| crystal | space group | functional | result |
|---|---|---|---|
| B1 Ga3 N4 | Cm, no. 8 | DFT (r2SCAN) | NLO coefficient d_powder 2.35 pm/V; maximum SHG coefficient d for parallel pump and harmonic polarizations 4.97 pm/V; Miller coefficient 0.028 pm/V |
| CdZnSe2 | Pmn21 | DFT (r2SCAN) | NLO coefficient d_powder 13.4 pm/V; maximum SHG coefficient d for parallel pump and harmonic polarizations 27.2 pm/V; Miller coefficient 0.086 pm/V |
| Li2CaGeO4 | I-42m | DFT (r2SCAN) | NLO coefficient d_powder 0.65 pm/V; maximum SHG coefficient d for parallel pump and harmonic polarizations 0.88 pm/V; Miller coefficient 0.068 pm/V |
| Se1 Te1 Zn2 | R3m, no. 160 | DFT (r2SCAN) | NLO coefficient d_powder 31.1 pm/V; maximum SHG coefficient d for parallel pump and harmonic polarizations 52.2 pm/V; Miller coefficient 0.129 pm/V |
| alpha-cristobalite SiO2 | P41212 | DFT (r2SCAN) | NLO coefficient d_powder 0.00 pm/V; maximum SHG coefficient d for parallel pump and harmonic polarizations 0.00 pm/V |
| Bi2OSe2 | Cmc21 | DFT (r2SCAN) | NLO coefficient d_powder 50.5 pm/V; maximum SHG coefficient d for parallel pump and harmonic polarizations 120 pm/V; Miller coefficient 0.036 pm/V |
| Zn3Sb4O6F6 | I-43m | DFT (r2SCAN) | NLO coefficient d_powder 1.06 pm/V; maximum SHG coefficient d for parallel pump and harmonic polarizations 1.44 pm/V; index of refraction 1.863; Miller coefficient 0.070 pm/V |
| monoclinic Ga2S3 | Cc | DFT (r2SCAN) | NLO coefficient d_powder 18.3 pm/V; maximum SHG coefficient d for parallel pump and harmonic polarizations 27.4 pm/V; Miller coefficient 0.192 pm/V |
| P2 Se6 Sm1 Tl1 | P21, no. 4 | DFT (r2SCAN) | NLO coefficient d_powder 19.1 pm/V; maximum SHG coefficient d for parallel pump and harmonic polarizations 38.0 pm/V; Miller coefficient 0.071 pm/V |
| Nb2 O8 Zn1 Zr1 | P2, no. 3 | DFT (r2SCAN) | NLO coefficient d_powder 1.17 pm/V; maximum SHG coefficient d for parallel pump and harmonic polarizations 1.98 pm/V; Miller coefficient 0.017 pm/V |
| O6 Pt1 Sr1 Te1 | P312, no. 149 | DFT (r2SCAN) | NLO coefficient d_powder 1.61 pm/V; maximum SHG coefficient d for parallel pump and harmonic polarizations 2.34 pm/V; Miller coefficient 0.056 pm/V |
| LN-type zinc metastannate | - | DFT (r2SCAN) | NLO coefficient d_powder 1.54 pm/V; maximum SHG coefficient d for parallel pump and harmonic polarizations 2.12 pm/V; Miller coefficient 0.042 pm/V |
| Ag1 Cu1 In2 S8 Sn2 | Imm2, no. 44 | DFT (r2SCAN) | NLO coefficient d_powder 25.2 pm/V; maximum SHG coefficient d for parallel pump and harmonic polarizations 35.5 pm/V; Miller coefficient 0.067 pm/V |
| LiC5H3O2N4·2H2O | P1, no. 1 | DFT (r2SCAN) | NLO coefficient d_powder 1.34 pm/V; maximum SHG coefficient d for parallel pump and harmonic polarizations 2.30 pm/V; Miller coefficient 0.250 pm/V |
| Cd2 Mg1 Se4 Zn1 | I-4, no. 82 | DFT (r2SCAN) | NLO coefficient d_powder 15.4 pm/V; maximum SHG coefficient d for parallel pump and harmonic polarizations 21.0 pm/V; Miller coefficient 0.142 pm/V |
| N3 P1 Si1 | P21, no. 4 | DFT (r2SCAN) | NLO coefficient d_powder 1.70 pm/V; maximum SHG coefficient d for parallel pump and harmonic polarizations 2.23 pm/V; Miller coefficient 0.067 pm/V |